[DFT (PBEsol)] Bi6O8Se [R-3], on the lattice of Bi6O8S: electron band mass = 0.39 m₀
[DFT (PBEsol)] Y₃NbO₇ [Cmcm], under biaxial strain of +2.4% in the (001) plane (remark: doubtful): electron band mass = 1.50 m₀
[hybrid DFT (HSE06)] CsTiSe₂ [C2/c], under biaxial strain of -1% in the (100) plane (remark: doubtful): electron band mass = 1.73 m₀
[SG4] KLiZn₃O₄ [Cm], (001)-plane biaxial strain: +1.5%, cell clamped out of plane: electron band mass = 0.28 m₀
[hybrid DFT (HSE06)] AgAlSe₂ [Ibam] (remark: doubtful: it relaxed to a cell whose proportions differ from the given one's by over 8%): electron band mass = 0.26 m₀
[TM] C₄H₆Se₂ [Fdd2]: electron band mass = 1.09 m₀
[DFT (PBEsol)] TiSeO [P3₁]: electron band mass = 1.44 m₀
[non-SCC DFTB+LJ (tight binding)] C₂₀H₁₀N₂ [P1̄], 6 GPa (remark: doubtful): electron band mass = 7.43 m₀
[rev-vdW-DF2] C11H8BrN3O [P-1], at 3 GPa (remark: doubtful): electron band mass = 2.47 m₀
[DFT (PBEsol)] Cs₄RbAuO₂Te [P4/mmm] (remark: doubtful): electron band mass = 0.51 m₀
[DFT (PBEsol)] Na2Li4UO6 [P-3m1] (remark: doubtful): electron band mass = 3.78 m₀
[r2SCAN+D3(BJ)] Mo₃Se₃S₂Te [Cm]: electron band mass = 0.76 m₀